First-principles data

Compound & System & Method & Remark & Mean effective coordination number (ECoN) of Nd & Mean distance from Nd to its bonded neighbours [Å] & Average Bader charge of Nd [e] & d$_{min}$(Nd–Nd) [Å] & Shortest Nd–V_O distance [Å] & Bond-vector change averaged over bonds far from the dopants [Å] \\
\hline
free-standing ZrO$_2$ slab (parent phase: tetragonal P42/nmc, orientation: (101), cation layers: 6) & indexed using lattice parameters 3.6, 3.6 and 5.2 Å, nothing adsorbed, 2 Nd-for-Zr substitution(s) with 1 O vacancy per 45 Å² cell, dopants at the film center & r2SCAN+rVV10 & not checked against measurements; the doped film is only metastable & 7.75 & 2.405 & 2.17 & 3.59 & 4.05 & 0.15 \\
freestanding (001)-oriented monoclinic Hf$_{0.5}$Zr$_{0.5}$O$_2$ (P21/c) thin film with a thickness of 6 cation layers & 2×1 lateral cell, Hf and Zr alternating plane by plane, bare surfaces, 2 Nd on Hf sites and 1 O vacancy per 53 Å² cell, dopants in the middle layers & r2SCAN+rVV10 & not checked against measurements & 7.0 & 2.410 & 2.17 & 4.79 & 2.23 & 0.11 \\